{"formula": "bare W(110) slab", "case": "reaction HfCl4 → HfCl3* + Cl* at a full inhibitor layer of octylphosphonic acid (bound by OctPO3H2 → PC8H18O3* + ½ H2; 5.4 per nm²), 1.48 nm² cell, gas at 10 Pa", "xc": "transition-state theory on rev-vdW-DF2//r2SCAN+rVV10", "remark": "not checked against measurements; a higher saddle may lie on the way; from a constrained structure, not a true saddle; includes a rearrangement of the surface; other bonds change too; the inhibitors move aside, over an unknown barrier; with estimated vibrations", "log10 kr (reverse reaction, kr in s⁻¹) at 250 °C": -5.2}
{"formula": "bare Ru(10-10)", "case": "reaction [C6H6N]* + MoCl5 → Cl* + [C6H6N]MoCl4* at a full inhibitor layer of aniline (bound by aniline → C6H6N* + ½ H2; 3.3 per nm²), 0.92 nm² cell, gas at 10 Pa", "xc": "transition-state theory on rev-vdW-DF2//r2SCAN+rVV10", "remark": "not checked against measurements; each molecule is taken to wait as the bound ion; its electronic state is in doubt; r2SCAN+rVV10's magnetism here may be an artefact; with estimated vibrations", "log10 kr (reverse reaction, kr in s⁻¹) at 400 °C": 9.6}
{"formula": "TiN(111) fully covered by F atoms sitting where the next N layer would be", "case": "reaction F* + Hf(NMe2)4 → NMe2* + HfF(NMe2)3 (Hf(NMe2)4 = tetrakis(dimethylamido)hafnium), 0.93 nm² cell, gas at 10 Pa", "xc": "transition-state theory on r2SCAN+rVV10", "remark": "this method missed its lab check on sticking probabilities; crowded by its periodic images; the product isn't quite the equation's; the saddle may be that of another motion", "log10 kr (reverse reaction, kr in s⁻¹) at 250 °C": 10.8}
{"formula": "bare Pt(111) slab", "case": "reaction Hf(NMe2)4 → C8H23HfN4* + H* (by C-H scission; Hf(NMe2)4 = tetrakis(dimethylamido)hafnium) at a full inhibitor layer of butanal (bound by butanal → C4H7O* + ½ H2; 5.4 per nm²), 1.67 nm² cell, gas at 10 Pa", "xc": "transition-state theory on optB88-vdW//r2SCAN+rVV10", "remark": "not checked against measurements; a product has no bond to the surface, and might desorb; an unconfirmed saddle; the inhibitors move aside, over an unknown barrier; the reference layer relaxed to a lower form; with estimated vibrations", "log10 kr (reverse reaction, kr in s⁻¹) at 250 °C": 7.3}
{"formula": "chlorinated monoclinic HfO2(-111), with 2.3 terminal Cl and 6.9 bridging Cl per nm²", "case": "reaction Mo(PhEt)2 → Mo(PhEt)* + PhEt (Mo(PhEt)2 = bis(ethylbenzene)molybdenum), 1.31 nm² cell, gas at 10 Pa", "xc": "transition-state theory on HSE06-D3(BJ)//r2SCAN+rVV10", "remark": "r2SCAN+rVV10 missed its lab check on sticking probabilities; a lower path may exist; a spin crossing wasn't calculated; includes the strain of a crowded layer; the saddle may be that of another motion", "log10 kr (reverse reaction, kr in s⁻¹) at 250 °C": 6.0, "log10 of the reaction probability per impingement at T = 250 °C": -11.6}
{"formula": "a-Si3N4 with 4.3 NH2/nm² and 4.3 NH/nm²", "case": "reaction [C4H10O3Si]H* + MoCl5 → [C4H10O3Si]MoCl4* + HCl at a full inhibitor layer of butyltrihydroxysilane (bound by Si(nBu)(OH)3 + NH2* → SiC4H11O3* + NH3; 3.4 per nm²), 1.16 nm² cell, gas at 10 Pa", "xc": "transition-state theory on rev-vdW-DF2//r2SCAN+rVV10", "remark": "not checked against measurements; from a constrained structure, not a true saddle; its edge-sharing tetrahedra may be unusually reactive; one patch of a glass that a learned potential made; the slab has a lower form; with estimated vibrations", "log10 kr (reverse reaction, kr in s⁻¹) at 400 °C": 10.7, "log10 of the reaction probability per impingement at T = 400 °C": -9.6}
{"formula": "bare Mo(110) slab", "case": "reaction Mo(CO)6 → Mo(CO)5* + CO* at a full inhibitor layer of hexafluoroacetylacetone (enol) (bound by Hhfac → C5HO2F6* + ½ H2; 2.6 per nm²), less one molecule per cell,, 1.54 nm² cell, gas at 10 Pa", "xc": "transition-state theory on optB88-vdW//r2SCAN+rVV10", "remark": "not checked against measurements; from a constrained structure, not a true saddle; the top may be a constrained point on the way into the layer; with estimated vibrations", "log10 kr (reverse reaction, kr in s⁻¹) at 250 °C": -9.4, "log10 of the reaction probability per impingement at T = 250 °C": -1.7}
{"formula": "clean (100) surface of TiC", "case": "reaction [C4H9S]* + Hf(NMe2)4 → NMe2* + [C4H9S]Hf(NMe2)3 (Hf(NMe2)4 = tetrakis(dimethylamido)hafnium) at a full inhibitor layer of butanethiol (bound by BuSH → C4H9S* + H*; 2.5 per nm²), less one molecule per cell,, 1.21 nm² cell, gas at 10 Pa", "xc": "transition-state theory on rev-vdW-DF2//r2SCAN+rVV10", "remark": "not checked against measurements; from a constrained structure, not a true saddle; with estimated vibrations", "log10 kr (reverse reaction, kr in s⁻¹) at 250 °C": 9.4, "log10 of the reaction probability per impingement at T = 250 °C": -9.5}
{"formula": "amorphous MoO3 with an OH density of 4.1 nm⁻², as a model of native Mo oxide", "case": "reaction O-H* + MoO2Cl2 → O-MoO2Cl* + HCl at a full inhibitor layer of pyridine (bound by pyridine → C5H4N* + H*; 2.0 per nm²), less one molecule per cell,, 1.46 nm² cell, gas at 10 Pa", "xc": "transition-state theory on optB88-vdW//r2SCAN+rVV10", "remark": "not checked against measurements; a lower path may exist; a structure isn't fully relaxed; from a constrained structure, not a true saddle; one patch of a glass that a learned potential made; the constraint may raise the top; with estimated vibrations", "log10 kr (reverse reaction, kr in s⁻¹) at 400 °C": 4.1}
{"formula": "bare Ir(111) slab", "case": "reaction RuCp2 → C10H9Ru* + H* (by C-H scission; RuCp2 = bis(cyclopentadienyl)ruthenium), 1.02 nm² cell, gas at 10 Pa", "xc": "transition-state theory on r2SCAN+rVV10", "remark": "this method missed its lab check on sticking probabilities; a higher saddle may lie on the way", "log10 kr (reverse reaction, kr in s⁻¹) at 250 °C": 0.9, "log10 of the reaction probability per impingement at T = 250 °C": 0.0}
{"formula": "bare Cu(111)", "case": "reaction Ru(tmm)(CO)3 → Ru(tmm)(CO)2* + CO* (Ru(tmm)(CO)3 = tricarbonyl(trimethylenemethane)ruthenium) at a full inhibitor layer of 2,2,6,6-tetramethyl-3,5-heptanedione (enol) (bound by Hthd → C11H19O2* + ½ H2; 1.3 per nm²), less one molecule per cell,, 1.48 nm² cell, gas at 10 Pa", "xc": "transition-state theory on optB88-vdW//r2SCAN+rVV10", "remark": "not checked against measurements; an unconfirmed saddle; the inhibitors move aside, over an unknown barrier; with estimated vibrations", "log10 kr (reverse reaction, kr in s⁻¹) at 250 °C": 2.1, "base-10 logarithm of the per-site forward rate in s⁻¹ at 250 °C, assuming no reverse reaction": 1.2}
{"formula": "unpassivated a-Al2O3 slab without adsorbates", "case": "reaction RuCp2 → Ru(C5H5)* + C5H5* (RuCp2 = bis(cyclopentadienyl)ruthenium), 1.11 nm² cell, gas at 10 Pa", "xc": "transition-state theory on HSE06-D3(BJ)//r2SCAN+rVV10", "remark": "r2SCAN+rVV10 missed its lab check on sticking probabilities; a lower path may exist; one patch of a glass that a learned potential made", "log10 kr (reverse reaction, kr in s⁻¹) at 250 °C": 2.2}
{"formula": "clean C54-TiSi2(001)", "case": "reaction MoCl5 → MoCl4* + Cl* at a full inhibitor layer of ethanol (bound by EtOH → C2H5O* + H*; 5.1 per nm²), 1.57 nm² cell, gas at 10 Pa", "xc": "transition-state theory on rev-vdW-DF2//r2SCAN+rVV10", "remark": "not checked against measurements; from a constrained structure, not a true saddle; the inhibitors move aside, over an unknown barrier; the slab has a lower form; the top may be a constrained point on the way into the layer; with estimated vibrations", "log10 kr (reverse reaction, kr in s⁻¹) at 400 °C": 4.5}
{"formula": "amorphous Si2N2O functionalized with NH2 at 1.7/nm², OH at 3.4/nm² and NH at 3.4/nm²", "case": "reaction O-H* + MoCl5 → O-MoCl4* + HCl, 1.18 nm² cell, gas at 10 Pa", "xc": "transition-state theory on r2SCAN+rVV10", "remark": "this method missed its lab check on sticking probabilities; its edge-sharing tetrahedra may be unusually reactive; one patch of a glass that a learned potential made; the products lie above the transition state; the saddle may be that of another motion; the slab has a lower form", "log10 kr (reverse reaction, kr in s⁻¹) at 250 °C": 10.6, "log10 of the reaction probability per impingement at T = 250 °C": 0.0}
{"formula": "clean distorted cubic-phase TaN(100)", "case": "reaction MoO2Cl2 → MoOCl2* + O* at a full inhibitor layer of aniline (bound by aniline → C6H6N* + ½ H2; 3.9 per nm²), 1.54 nm² cell, gas at 10 Pa", "xc": "transition-state theory on rev-vdW-DF2//r2SCAN+rVV10", "remark": "not checked against measurements; from a constrained structure, not a true saddle; its electronic state is in doubt; other bonds change too; the ideal slab's distortion is peculiar to this cell; with estimated vibrations", "log10 kr (reverse reaction, kr in s⁻¹) at 400 °C": 0.9, "log10 of the reaction probability per impingement at T = 400 °C": -3.1}
{"formula": "hydroxylated monoclinic ZrO2(-111), with 4.5 bridging OH per nm², carrying the product of O-H* + Mo(NMe2)4 → O-Mo(NMe2)3* + HNMe2", "case": "reaction Mo(NMe2)3* + H2 → MoH(NMe2)2* + HNMe2 (with further changes of bonds), 1.33 nm² cell, gas at 10 Pa", "xc": "transition-state theory on ωB97M-V//r2SCAN+rVV10", "remark": "not checked against measurements; a barrierless path may exist; a structure isn't fully relaxed; the precursor's own reaction is doubtful", "log10 kr (reverse reaction, kr in s⁻¹) at 250 °C": 6.1}
{"formula": "disordered RuO2 layer on Ru(0001), with 3.8 OH per nm² (a model of ruthenium's native oxide)", "case": "reaction C3H9OSi* + H2O → C3H10OSi + OH* at a full inhibitor layer of (dimethylamino)trimethylsilane (bound by SiMe3(NMe2) + H* → SiC3H9* + C2H7N; 2.5 per nm²), 1.57 nm² cell, gas at 10 Pa", "xc": "transition-state theory on rev-vdW-DF2//r2SCAN+rVV10", "remark": "r2SCAN+rVV10 missed its lab check on layers' densities and losses; a higher saddle may lie on the way; a structure isn't fully relaxed; its electronic state is in doubt; one patch of a glass that a learned potential made", "log10 kr (reverse reaction, kr in s⁻¹) at 250 °C": 12.9}
{"formula": "bare Co(0001) slab", "case": "reaction CoCp2 → C10H9Co* + H* (by C-H scission; CoCp2 = bis(cyclopentadienyl)cobalt) at a full inhibitor layer of aniline (bound by aniline → C6H6N* + ½ H2; 2.0 per nm²), less one molecule per cell,, 1.47 nm² cell, gas at 10 Pa", "xc": "transition-state theory on optB88-vdW//r2SCAN+rVV10", "remark": "not checked against measurements; an unconfirmed saddle; its electronic state is in doubt; with estimated vibrations", "log10 kr (reverse reaction, kr in s⁻¹) at 250 °C": 4.5}
{"formula": "amorphous SiO2 with 4.1 OH/nm² after O-H* + Ru(cymene)(chd) → O-Ru(cymene)(chd·H)*", "case": "reaction Ru(cymene)(chd·H)* + H2 → RuH(cymene)(chd·H)* + H* (with that H on an atom that held the fragment), 1.45 nm² cell, gas at 10 Pa", "xc": "transition-state theory on rev-vdW-DF2//r2SCAN+rVV10", "remark": "not checked against measurements; a lower path may exist; a product has no bond to the surface, and might desorb; one patch of a glass that a learned potential made; other bonds change too; the precursor's own reaction is doubtful; the slab has a lower form", "log10 kr (reverse reaction, kr in s⁻¹) at 250 °C": -1.0}
{"formula": "2×1 reconstruction of Si(100) with one NH2 and one H coadsorbed on each dimer and NH2 at the same end of every dimer in a row", "case": "reaction N-H* + Hf(MeCp)2Me(OMe) → N-Hf(MeCp)2(OMe)* + CH4 (Hf(MeCp)2Me(OMe) = methoxo(methyl)bis(methylcyclopentadienyl)hafnium), 1.18 nm² cell, gas at 10 Pa", "xc": "transition-state theory on optB88-vdW//r2SCAN+rVV10", "remark": "r2SCAN+rVV10 missed its lab check on sticking probabilities", "log10 kr (reverse reaction, kr in s⁻¹) at 250 °C": -8.1, "log10 of the reaction probability per impingement at T = 250 °C": -9.1}